Calculations on the fluorite-type Al₂Cu (110) surface (8.1 Å thick) with PBEsol+D3(BJ) yield a DOS within ~0.2 eV of EF of 0.475 states/eV per atom.
With DFT-PBE, we obtain for the (111) surface of diamond cubic Si [Fd-3m] (9.5 Å film, hydrogen-capped) a film thickness t between the outermost non-hydrogen atom centers of 7.038 angstrom and a shortest distance between non-H atoms of 2.359 angstrom.
Calculations on a freestanding sheet of hexagonal BN (boron nitride) [No. 187] (1 layer thick) with AM05 (remark: doubtful: it includes the strain energy of another functional's geometry) yield a cleaving energy of 0.1 J/m^2.
Calculations on trigonal ScGe₂SbTe₅ [No. 156] with hybrid DFT (HSE06) yield a calculated largest spacing between adjacent energy levels near the Fermi level of 0.670 eV and a calculated E_LUMO − E_HOMO of 0.670 eV.
Calculations on a freestanding sheet of monoclinic HfSnS₄ [No. 12] (1 layer thick) with PW91 (remark: doubtful: it includes the strain energy of another functional's geometry) yield a formation enthalpy of -0.9 eV per atom.
With DFT (LDA), we obtain for the (100) surface of rutile VO2 [P42/mnm] (11.3 Å film) a net magnetic moment μ of 0.3 μ_B/atom.
With SevenNet-l3i5 (machine-learned potential), we obtain for the orthorhombic Ru₂CoNi (110) surface [No. 47] (6.3 Å thick) a specific surface energy of 2.3 J/m^2.
With DFT (LDA), we obtain for a freestanding sheet of monoclinic MgSn₅O₆ [No. 6] (1 layer thick) an average electron effective mass of 0.93 m₀.
Calculations on the rhombohedral RhPt (112̄0) surface [No. 166] (8.2 Å thick) with DFT-PBEsol yield a DOS within ~0.2 eV of EF of 1.780 states/eV per atom.
With optB88-vdW, we obtain for the face-centered cubic ruthenium metal (311) surface (11.5 Å thick) a DOS within ~0.2 eV of EF of 1.371 states/eV per atom.
With DFT-PBEsol, we obtain for a (001) surface slab of MnAlGe (manganese aluminum germanide) (t ≈ 12 Å, outermost Al atoms replaced with Mg) a work function Φ of 3.7 eV.
With DFT-PBE, we obtain for 2H-silver indium oxide a unit-cell parameter a of 3.340 angstrom and a c-axis length of 12.72 angstrom.